## hydroxylated (0001) surface of α-Al2O3 with a bridging OH density of 15.3 nm⁻², surface O atom (bonded to 2 Al, and to Zr of the adsorbate; accepting an H bond from O; level with the adsorbate-free surface's top heavy atom) beside the adsorbed product of the step O-H* + Zr(NMe2)4 → O-Zr(NMe2)3* + HNMe2, adsorbed at a surface density of 0.73 × 10¹⁴ per cm²
r²SCAN+rVV10 results
remark: the product may have lower forms
length of the shortest oxygen–aluminum bond: 1.80 Å
longest O–Al bond length: 1.90 Å
distance from surface O to the bonded Zr atom of the adsorbate: 2.07 Å
H-to-acceptor distance in the hydrogen bond received from oxygen: 2.19 Å